Calculated properties

formula & space group & case & theory & result \\
\hline
double perovskite Sr₂NiWO₆ & I4/m, no. 87 & - & r²SCAN+U & formation energy per atom -2.6 eV/atom \\
AgReO₄ & I4₁/a, no. 88 & - & DFT-r2SCAN & net spin moment 0.0 μ_B/atom \\
NaB2AsO6 & R-3 & compare: mixture & BEEF-vdW against the same mixture & BEEF-vdW energy relative to the mixture of competing phases 55 meV per atom \\
CeSnPN & R-3m & - & r²SCAN+rVV10 & D_calc 5.98 g/cm3; formation energy ΔEcp relative to the most competing phases 90 meV per atom; cohesive energy 5.10 eV/atom \\
TiVO4 & Cmmm & - & DFT-r2SCAN & D_calc 4.47 g/cm3; formation energy ΔEcp relative to the most competing phases 45 meV per atom; cohesive energy 6.39 eV/atom \\
BaHfCl₆ & F-43m, no. 216 & - & r²SCAN+rVV10 & D_calc 3.78 g/cm3; formation energy ΔEcp relative to the most competing phases 43 meV per atom; cohesive energy 4.57 eV/atom \\
YHg₃ & P6₃/mmc, no. 194 & - & DFT-PBE & formation energy per atom -0.4 eV/atom \\
LaEuFe₂O₆ & Pmn2₁, no. 31 & - & DFT-HSE06 & calculated lowest direct bandgap 2.45 eV; D_calc 6.99 g/cm3 \\
Bi₂CoMnO₆ & P2₁/c, no. 14 & - & r²SCAN+U & atomic volume 12 Å^3/atom \\
CsK₂BP₂ & I4/mmm, no. 139 & - & r²SCAN+rVV10 & D_calc 2.35 g/cm3; cohesive energy 3.17 eV/atom \\
CaMn(CO₃)₂ & R-3, no. 148 & - & DFT-r2SCAN & highest magnetic moment on any atom 4.26 μ_B; spontaneous magnetization 0.00 T; FM stabilisation energy against the most favourable competing order -4 meV per magnetic atom \\
RbNiIO₆ & P312, no. 149 & - & DFT-PBE & atomic volume 16 Å^3/atom \\
HfFe₂P & I4/mmm, no. 139 & - & DFT-r2SCAN & net spin moment 0.0 μ_B/atom \\
MnCoSi & P-62m & - & DFT-r2SCAN & net spin moment 1.4 μ_B/atom \\
KAuTe₂ & P4/mbm, no. 127 & NM calculation & r²SCAN+rVV10 & atomic volume 33 Å^3/atom \\
LiAuAl2 & Fm-3m & - & DFT-r2SCAN & bulk modulus K 96 GPa \\